DFT results

HSE06+D3 predicts that gamma-InSe (R3m) has a calculated minimum vertical band gap of 1.217 eV. In the lab, it shows a smallest direct gap of 1.35 eV (rhombohedral).
r²SCAN predicts that iron zinc zirconium oxide (FeZnZr2O6) (R3) has a maximum site-projected spin moment of 3.665 Bohr magnetons.
HSE06 predicts that Ag2ZnSiTe4 (I-4) has a calculated minimum vertical band gap of 1.563 eV.
PBEsol predicts that InB6N4As3 (Imm2) (biaxially strained by -1.6% in the (010) plane) has a DOS near EF (about ±0.4 eV) of 0.081 states/eV per atom, an E_strained − E_unstrained of 7.868 meV/atom and an average of the two in-plane principal stresses (tension taken as positive) of -7.737 GPa.
r²SCAN predicts that copper mercury scandium telluride (CuHgScTe3) (Cm) (remark: doubtful) has a harmonic mean of the directional hole effective masses of 0.420 m_0.
AM05 gives Si5Sn (Cmmm) a calculated E_gap of 0.00 eV.
r²SCAN+rVV10 gives tin telluride (SnTe2) (P63mc) (biaxially strained by -2% in the (0001) plane) a V/N of 31.9 Å3/atom.
MS-PBEl predicts that lanthanum cobalt silicide (LaCoSi2) (Cmcm) has a DOS near EF (about ±0.2 eV) of 0.559 states/eV per atom.
MVS gives intermetallic Nd2MnReSn2 (P-4m2) a calculated E_gap of 0.00 eV.
r²SCAN predicts that strontium carbide (Sr2C3) (Pnnm) has a V/N of 20.2 Å3/atom.
HISS+SOC predicts that intermetallic NiPtBi3 (P21/m) has a DOS near EF (about ±0.2 eV) of 0.401 states/eV per atom.
MACE-MPA-0 (machine-learned potential) gives intermetallic TiNb2Mo (Immm) (remark: without LO-TO splitting) an ω_max(Γ) of 223 1/cm.
rev-vdW-DF2 predicts that AuAsS (Pca21) (biaxially strained by +3% in the (001) plane) has a V/N of 23.0 Å3/atom.
HSE06 gives Sr3Ir7Cu2 (R-3m) (at 2.5 GPa) (remark: doubtful) a DOS near EF (about ±0.4 eV) of 0.544 states/eV per atom.
HSE06 predicts that ordered PuSe0.25S0.75 (Pm-3m) (biaxially strained by +1.6% in the (001) plane) has a calculated E_gap of 0.00 eV.
HSE06 gives intermetallic Ta4AlW5 (P4/mmm) (biaxially strained by +2.4% in the (100) plane) a DOS near EF (about ±0.2 eV) of 0.537 states/eV per atom, an E_strained − E_unstrained of 18.99 meV/atom and an average of the two in-plane principal stresses (tension taken as positive) of 7.949 GPa.